First-principles data

compound	symmetry	observed	method	result
SnZnNiMg	F-43m	-	r²SCAN	calculated density 6.86 g cm⁻³; cohesive energy per atom 2.73 eV per atom; DOS at EF 0.368 per eV per atom
GaZnCa	P6_3/mmc	-	GGA-PBEsol	calculated density 4.73 g cm⁻³; DOS at EF 0.40 per eV per atom
NiLiO2	P2_1/c	NiLiO2 (R-3m): density 4.8 g/cm³	r2SCAN+U	calculated density 4.84 g cm⁻³; energy above the lowest-energy combination of other phases 4 meV atom⁻¹
Nb4Na2O11	C2	Nb4Na2O11 (C2/c): density 4.75 g/cm³ (directly measured density)	r²SCAN	calculated density 4.53 g cm⁻³; cohesive energy per atom 6.26 eV per atom